Calculated properties

H interstitial near where Al<sub>2</sub>O<sub>3</sub> meets the (0001) face of GaN, amorphous Al<sub>2</sub>O<sub>3</sub> side of interface 1, 3.7 Å in, GaN Ga face (0001), bonds to 1 O when q = +1, to 2 Al when q = -1 by HSE06 (remark: one site in one model; its depth differs with its charge; this method missed its lab check) -> Fermi level position above the GaN VBM where the stable charge state changes between +1 and -1 2.78 eV, distance below the GaN CBM of the Fermi level at which charge states +1 and -1 have equal formation energy 0.43 eV, Fermi level above the amorphous Al<sub>2</sub>O<sub>3</sub> VBM at which charge states +1 and -1 have equal formation energy 3.59 eV, (+1/-1) charge transition level below the CBM of amorphous Al<sub>2</sub>O<sub>3</sub> 1.84 eV
bare Mo(110) surface, MoO2Cl2 adsorbed on a full inhibitor layer of acetylacetone (enol) (bound by Hacac → C5H7O2* + ½ H2; 3.3 per nm²), less one molecule per cell,, surface cell area 1.54 nm² by optB88-vdW//r2SCAN+rVV10 (remark: not checked against measurements; its electronic state is in doubt) -> molecular adsorption energy, E(surface + molecule) − E(surface) − E(molecule) -2.94 eV
gas-phase dissociative electron attachment e⁻ + RuCp(SiH3)(CO)2 → Ru(SiH3)(CO)2 + Cp⁻ by B2GP-PLYP-D3(BJ)//ωB97X-D3(BJ) (remark: not checked against measurements) -> reaction threshold energy from thermochemistry at 0 K 3.22 eV
wurtzite beryllia (#186), N–vacancy pair moving on the O sublattice, path: the lowest for long-range travel within one plane, charge +1 by PBEsol (remark: a rival form or path lies close; not checked against measurements) -> pressure derivative of the migration barrier, dE_m/dP 0.8 Å3, slope of migration energy vs. tensile biaxial strain in the (001) plane 25 meV/%, lowest (signed) strain coefficient of the migration energy among orientations, under uniaxial tension along [100] -35 meV/%, highest change in migration barrier per unit tensile strain over all orientations, uniaxial stress along [100] 99 meV/%
Sn<sub>2</sub>Cu<sub>5</sub>S<sub>7</sub> (#5), crystal structure from r²SCAN, cell edges b, c, a in order of increasing length by r2SCAN + Boltzmann transport with a constant relaxation time (remark: this method missed its lab check on Hall coefficients for a constant mean free path) -> directional mean of the ordinary Hall coefficient for ω<sub>cτ</sub> ≪ 1 at 295 K (R<sub>H</sub> < 0 for electrons) 13.0 ×10⁻¹⁰ m³/C
gas-phase dissociative electron attachment e⁻ + MgCl(OEt) → Mg(OEt)⁻ + Cl by B2GP-PLYP-D3(BJ)//ωB97X-D3(BJ) (remark: not checked against measurements) -> reaction threshold energy from thermochemistry at 0 K 3.60 eV
an adlayer of Cp on W(110), 1.78 nm² cell by rev-vdW-DF2 (remark: a forced packing, past saturation) -> electron work function at a surface coverage of 4.5 nm⁻² 3.84 eV, Bader net charge per adsorbed species (mean) at 4.5/nm² -1.00 e
Gd-doped layered hexagonal GaN (16.7% of cation sites, layers held flat), in-plane lattice fixed to that of wurtzite (0001) at -3% biaxial strain, one Ga<sub>40</sub>Gd<sub>8</sub>N<sub>48</sub> special quasirandom structure by r2SCAN+rVV10 -> volume per cation 26.34 Å3, unit-cell c/a ratio 1.871, (σ<sub>xx</sub> + σ<sub>yy</sub>)/2 with z along the plane normal, tensile positive -10.4 GPa
bare amorphous Al2O3, reaction SiMe3(NMe2) → SiMe3* + NMe2* (dissociative adsorption), 1.11 nm² cell by r2SCAN+rVV10 (remark: one patch of a glass that a learned potential made) -> theoretical electronic gap of the thin slab model with its surface states prior to the reaction step 4.30 eV, theoretical thin-slab band gap with surface states for the activated complex 3.24 eV, theoretical gap between the highest occupied and lowest unoccupied levels of the thin slab bearing the adsorbed products (surface states included) 2.64 eV
the aqueous reaction H2O2 + Ge(OH)(GeH3)(SiH3)2 → H2O + Ge(OH)(GeH3)(SiH3)(OSiH3), undissociated molecules at 1 mol/L in pure water, no explicit solvent by PBE0-D3(BJ)/SMD//B3LYP-D4 (remark: checked against only a few measurements) -> ΔG at 25 °C -420.6 kJ mol⁻¹
aqueous cleavage of the Si-O bond of Si(OH)3-OH by HF with acetic acid, associative mechanism, 3 additional explicit waters, preformed etchant complex at 1 mol/L by B3LYP-D4/C-PCM (remark: this method missed its lab check) -> Gibbs free energy at 25 °C of the upper point relative to the lower point (points taken from the ωB97M-V barrier) 44.3 kJ mol⁻¹
reaction ZrOI⁺(g) → ZrI⁺(g) + O(g) by ωB97M-V//ωB97X-D3(BJ) (remark: not checked against measurements) -> ΔE of dissociation at 0 K 7.18 eV
the gas-phase reaction NbF4(NHMe) → NbF4 + NHMe by a collision-limit estimate on r2SCAN-D4//PBE0-D3(BJ) (remark: not checked against measurements) -> maximum possible log10 k∞ at 200 °C, k∞ in s⁻¹ -16.3, maximum possible log10 k∞ at 300 °C, k∞ in s⁻¹ -10.1, maximum possible log10 k∞ at 400 °C, k∞ in s⁻¹ -5.8
beta-trisilicon tetranitride, O–vacancy defect pair (ON–VN), charge -1, spin 1/2, on the N site with 3 Si at a mean 1.73 Å and the N site with 3 Si at a mean 1.74 Å, about Cs symmetry, nucleus: N with 3 Si at 1.72 to 1.90 Å, 1.9 Å from the atom with the most spin, mean of 2 alike by r2SCAN on HSE06 geometries (remark: in a test radical the isotropic part was over 25% off the all-electron value) -> a<sub>iso</sub>(¹⁴N) 6.63 MHz, dipolar hyperfine coupling T of ¹⁴N (A∥ = A<sub>iso</sub> + 2T) 1.91 MHz
chd adsorbed on N/Ti-terminated TiN(100), chd: 1,3-cyclohexadiene by rev-vdW-DF2 -> adsorption-induced change in zero-point energy 0.01 eV, net atoms-in-molecules (AIM) charge of the adsorbate -0.17 e, adsorption-induced work function shift Δφ for a surface area of 1.07 nm² per adsorbate -0.35 eV, ω<sub>max</sub> of the adsorbate (harmonic) 3084 cm-1
gaseous TiF(NH3), name: amminefluorotitanium by ωB97X-D3(BJ) (remark: a ground state's spin is unsure) -> R_Ti–F 1.850 angstrom, R_Ti–N 2.290 angstrom, bond angle ∠(F–Ti–N) 179 °